DFT results

Formula, Space group, Case, Method, Remark, Result
Fe, Fm-3m, "Ir substituting for Fe, 1 in 27", HSE06, "doubtful: the cells may be in different spin or electronic states, so their differences needn't come from the stated change", total spin magnetic moment of the cell 80.69 μB
KTcCl3, Cc, "neutral Cl interstitial, 40-atom cell", r2SCAN50, -, calculated HOMO-LUMO gap 5.154 eV; total spin magnetic moment of the cell 1 μB; highest spin magnetic moment among all atomic sites 1.969 μB
rhombohedral Cd4KP3, R-3m, "gallium on the cadmium site (Ga_{Cd}) (3-fold site), 1/16 substitution", PBEsol, doubtful, substitutional energy 0.15 eV
monoclinic AcLaSe2Te2Tl2, P2/m, -, SevenNet-l3i5 (machine-learned potential), -, bulk modulus K 26 GPa
BaPdS2, -, "film with its surfaces parallel to the (110) planes, ~11 Å thick", HSEsol, -, calculated Eg 1.49 eV
orthorhombic CCrMo, Ima2, -, r2SCAN, -, atomic volume 10.4 Å³ per atom
orthorhombic EuSe2, Immm, -, SOGGA, -, calculated Eg 0.00 eV
orthorhombic AgCo2Sc5, Fmmm, "palladium on the silver site (Pd_{Ag}), 1/4 substitution", r2SCAN, -, a-axis length 9.941 Å; unit cell dimension b 9.972 Å; lattice parameter c 12.21 Å; mean dopant–neighbour distance over the 10 closest atoms 2.970 Å; atomic volume change ΔΩ/Ω0 -0.800 %
orthorhombic Nb7NiZr, Imm2, -, HSE06, -, E_form 0.04 eV/atom
LiPdH, P4/mmm, "neutral H vacancy, 48-atom cell, from the pure elements", BEEF-vdW, doubtful: it includes the strain energy of another functional's geometry, ΔEf -0.13 eV
monoclinic IrTi4Zr, C2/m, -, PET-OMat-S (machine-learned potential), -, lowest optical-branch frequency at the BZ center (negative for an imaginary mode) 113.1 cm⁻¹
TiPt2, Immm, "(010) surface, 9.4 Å film", HSE03+SOC, -, calculated Eg 0.00 eV
In2GaAl3P6, P3m1, "Pb substituting for In (site 1 of 2), 1 in 6", HSE06, doubtful: it includes the strain energy of another functional's geometry, substitutional energy 1.97 eV
rhombohedral ordered Ta0.25Nb0.75S2, R3m, -, r2SCAN+D3(BJ), "doubtful: the cells may differ in a second way, such as a distortion that only some of them made, so their differences needn't come from the stated change", mean density of states in a window of roughly ±0.4 eV centred on EF 0.605 states/eV per atom; ΔH_mix relative to TaS2 (R3m) and NbS2 (R3m) -7.142 meV per atom
orthorhombic ordered Cd0.2Hg0.8Se0.2Te0.8, Imm2, -, r2SCAN, -, atomic volume 34.2 Å³ per atom
1T-HfSe2, P-3m1, "ruthenium on the hafnium site (Ru_{Hf}), 25% Ru doping", rVV10, "doubtful: the moment doesn't fit the electron count, so bands are partly filled on this k-mesh", total spin magnetic moment of the cell 1.5 μB; highest spin magnetic moment among all atomic sites 0.888 μB